Simulation summary

Within DFT (PBEsol), a (110) slab of tetragonal Sc2PtSn [P4/mmm] (9.3 Å thick) is found to have a surface energy per unit area of 1.0 J/m2.
Within PET-OMat-S (machine-learned potential), a (100) slab of monoclinic Co2Pt2Ni7 [C2/m] (11.4 Å thick) is found to have a surface energy per unit area of 2.6 J/m2.
A (11-20) slab of hexagonal Ti4SnPN2 [P-6m2] (6.2 Å thick) was studied in PET-OMat-S (machine-learned potential), where its surface energy per unit area equals 1.7 J/m2.
A (100) slab of tetragonal ordered Mg0.5Cd0.5S [P-4m2] (10.2 Å thick) was studied in r²SCAN+D4, where its surface energy per unit area equals 0.7 J/m2.
A (0001) slab of trigonal Ru2IrO6 [P-3m1] (8.2 Å thick) was studied in DFT (PBEsol), where its surface energy per unit area equals 1.2 J/m2.
Within DFT-LDA, a (101) slab of tetragonal Ti5ZnSb2 [I4/mcm] (11.4 Å thick) (remark: doubtful: it includes the strain energy of another functional's geometry) is found to have a surface energy per unit area of 1.9 J/m2.
Within PET-OMat-S (machine-learned potential), a (100) slab of tetragonal ordered ZrIn0.5Al0.5 [I-4m2] (10.4 Å thick) is found to have a surface energy per unit area of 1.4 J/m2.
A (110) slab of tetragonal PdAuIn2 [P4/mmm] (7.0 Å thick) was studied in r²SCAN+SOC (remark: doubtful: it includes the strain energy of another functional's geometry), where its surface energy per unit area equals 0.6 J/m2.
Within HSE06 hybrid DFT, a (001) slab of monoclinic Ni2Cu [C2/c] (6.1 Å thick) (remark: doubtful: it includes the strain energy of another functional's geometry) is found to have a surface energy per unit area of 1.2 J/m2.
Within DFT (PBEsol), the (100) surface of TmCo2Ge2 [I4/mmm] (3.9 Å film) is found to have a surface energy per unit area of 1.8 J/m2.
Within rMS-RPBEl, a (100) slab of orthorhombic Cs2SnBrI3 [Immm] (5.8 Å thick) (remark: doubtful: it includes the strain energy of another functional's geometry) is found to have a surface energy per unit area of 0.0 J/m2.
A (100) slab of tetragonal Fe4Co5 [I4/mmm] (8.4 Å thick) was studied in r2SCAN meta-GGA, where its surface energy per unit area equals 2.7 J/m2.
Within vdW-DF-C09, a (110) slab of orthorhombic GaVO4 [Cmcm] (13.8 Å thick) (remark: doubtful: it includes the strain energy of another functional's geometry) is found to have a surface energy per unit area of 2.3 J/m2.
Within DFT (PBEsol), a (100) slab of orthorhombic YPdAs [Pnma] (3.5 Å thick) is found to have a surface energy per unit area of 1.4 J/m2.
Within r2SCAN meta-GGA, a (100) slab of tetragonal VAu3 [P4/nmm] (9.3 Å thick) is found to have a surface energy per unit area of 1.2 J/m2.
A (110) slab of cubic HfTiMoNi [F-43m] (4.4 Å thick) was studied in HISS (remark: doubtful: it includes the strain energy of another functional's geometry), where its surface energy per unit area equals 2.2 J/m2.
The (11-20) surface of KZnP [P-6m2] (8.1 Å film) was studied in r2SCAN meta-GGA, where its surface energy per unit area equals 0.6 J/m2.
A (11-20) slab of hexagonal ordered CaZnSi0.5Ge0.5 [P-6m2] (8.4 Å thick) was studied in DFT (PBEsol), where its surface energy per unit area equals 1.2 J/m2.
The (010) surface of TlCdSb [Pnma] (9.9 Å film) was studied in vdW-DF-C09 (remark: doubtful: it includes the strain energy of another functional's geometry), where its surface energy per unit area equals 0.5 J/m2.
Within rMS-RPBEl, a (10-10) slab of trigonal CoPdSb2 [P-3m1] (17.1 Å thick) (remark: doubtful: it includes the strain energy of another functional's geometry) is found to have a surface energy per unit area of 0.9 J/m2.
Within MACE-MPA-0 (machine-learned potential), a (10-10) slab of hexagonal Y3CoAl3Sn2 [P-62m] (18.6 Å thick) is found to have a surface energy per unit area of 1.0 J/m2.
Within PET-OMAD-S+D3(BJ) (machine-learned potential), the (010) surface of CsTlCu2Cl4 [I222] (7.9 Å film) is found to have a surface energy per unit area of 0.2 J/m2.
A (010) slab of orthorhombic MgCu2O3 [Pmmn] (14.0 Å thick) was studied in LDA+U (remark: doubtful: it includes the strain energy of another functional's geometry), where its surface energy per unit area equals 1.7 J/m2.
A (010) slab of monoclinic In2B2As3Sb [Cm] (9.3 Å thick) was studied in r2SCAN meta-GGA, where its surface energy per unit area equals 0.3 J/m2.
A (10-10) slab of hexagonal RhAl2 [P-62m] (6.1 Å thick) was studied in PET-OMat-S (machine-learned potential), where its surface energy per unit area equals 1.5 J/m2.
A (10-11) slab of hexagonal TiAg2 [P6/mmm] (6.7 Å thick) was studied in EAM (force field) (remark: doubtful: the reference from which the result counts may be unsound), where its surface energy per unit area equals 1.0 J/m2.
Within vdW-DF3-opt1, the (100) surface of AlAsO4 [Cmmm] (9.0 Å film) is found to have a surface energy per unit area of 2.3 J/m2.
Within DFT-LDA, a (10-10) slab of trigonal Cu2Al [P-3m1] (10.7 Å thick) (remark: doubtful: it includes the strain energy of another functional's geometry) is found to have a surface energy per unit area of 1.9 J/m2.
A (001) slab of orthorhombic K2TlCl3 [Immm] (6.7 Å thick) was studied in r2SCAN meta-GGA, where its surface energy per unit area equals 0.3 J/m2.
Within r²SCAN+rVV10, a (100) slab of tetragonal ScGeSe [P4/nmm] (9.2 Å thick) is found to have a surface energy per unit area of 1.3 J/m2.
The (11-20) surface of PtCu2 [P-3m1] (8.0 Å film) was studied in DFT (PBEsol), where its surface energy per unit area equals 2.1 J/m2.
Within MACE-MPA-0 (machine-learned potential), a (111) slab of cubic Sc6Sn2N [Fm-3m] (15.4 Å thick) is found to have a surface energy per unit area of 1.1 J/m2.